Task: estimate the PBEsol on r2SCAN+rVV10 geometries result for an unsupported (101) nanosheet comprising 5 cationic layers of t-HfO2 (P42/nmc) (orientation given for a 3.6 × 3.6 × 5.2 Å bulk cell, each surface carrying 3 adsorbed NH3 per 45 Å²) (remark: not checked against measurements; it may have no barrier to the lower form; sensitive to the arrangement of H; only metastable).
Answer: absolute vacuum-level difference between the two surfaces 0.00 eV

Task: estimate the LDA on r2SCAN+rVV10 geometries result for a substrate-free ZrO2 film 6 cation layers thick, cut parallel to the (100) plane of the antipolar Pbca crystal (orientation given for a 10.1 × 5.3 × 5.1 Å bulk cell, each surface carrying 4 adsorbed H2O per 27 Å²) (remark: not checked against measurements; some molecules are loosely bound and turn easily; sensitive to the arrangement of H).
Answer: absolute vacuum-level difference between the two surfaces 0.01 eV

Task: estimate the r2SCAN on r2SCAN+rVV10 geometries result for an unsupported (101) nanosheet comprising 5 cationic layers of t-Hf0.5Zr0.5O2 (P42/nmc) (cations ordered in alternating Hf and Zr planes, 1 H2O added to each face of the 45 Å² surface cell, Miller indices for a 3.6 × 3.6 × 5.2 Å cell) (remark: not checked against measurements; sensitive to the arrangement of H).
Answer: absolute vacuum-level difference between the two surfaces 0.04 eV